Simulation summary

InAg₃Sr₂Sb₄ (P4̄m2, tetragonal) by r2SCAN+rVV10 => ħω_p (intraband, unscreened) 4.62 eV, lowest bare plasma energy over all polarisations 0.49 eV, lowest plasmon energy ħω_pl 11.78 eV, α_s (opaque sample) 48 %, VLT (10 nm film) 27 %, energy width ΔE of the hyperbolic window 0.97 eV
Cu₂SrSb₂O₄Se₂ (I4/mmm, tetragonal) by r2SCAN+rVV10 => L* (CIELAB colour) 43, color coordinate a* -10, b* -13, CIE 1976 a,b chroma 16
Ag₂Ba₃Te₄ (C2/m, monoclinic) by r2SCAN+rVV10 => 46 component of the elastic stiffness tensor in Voigt notation 3.6 GPa
NpU₂N₆ (C2/m, monoclinic) by DFT-r2SCAN => μ_0M 0.11 T
SnBa₅I₄ (I4/m, tetragonal) by r2SCAN+rVV10 => ΔE_f -1.53 eV/atom
Y₈Ge₅S (I4̄, tetragonal) by DFT-r2SCAN => μ_0M 0.067 T, spin polarization at E_F 72 %
Mg₃PoSe₂ (Cc, monoclinic) by r2SCAN+rVV10 => mean Bader charge on magnesium atoms 1.63 e, mean Bader charge on polonium atoms -1.55 e, mean Bader charge on selenium atoms -1.67 e
Cu₃O₆Se (Cmcm, orthorhombic) by r2SCAN+U => calculated lowest direct bandgap 1.53 eV
La2AgZn16 (R3m) by DFT-r2SCAN => absorption cross section per unit volume of a small sphere in water from 400 to 700 nm 12 μm²/μm³, absorption cross section per unit volume of a small sphere in water from 700 to 1350 nm 3.8 μm²/μm³
Al₇Cu₂LaCa₂ (R3̄m, rhombohedral) by DFT-r2SCAN => La quadrupolar coupling magnitude 44.9 MHz, highest-frequency La NQR line 9.62 MHz, main component V_zz of the EFG tensor at Cu -1.01 ×10²¹ V/m², (V_xx − V_yy)/V_zz at the Cu site 0.00, Cu quadrupolar coupling magnitude 5.38 MHz, highest-frequency Cu NQR line 2.69 MHz
TiMg₂CeN₄ (Pmn2₁, orthorhombic) by DFT-r2SCAN => nearest-neighbour bond length d(Ti–N) 1.93 angstrom, nearest-neighbour bond length d(Mg–N) 2.08 angstrom, nearest-neighbour bond length d(Ce–N) 2.22 angstrom
UAc₃K₄S₈ (R3̄m, rhombohedral) by r2SCAN+rVV10 => electron density-of-states effective mass 0.61 m_0, conduction-band effective DOS at 300 K 1.2e+19 cm^-3, splitting between the lowest CB and the next like-spin CB 0.07 eV, m_h 4.0 m_0, density-of-states mass m_d* for holes 5.7 m_0, valence band effective density of states N_v at 300 K 3.4e+20 cm^-3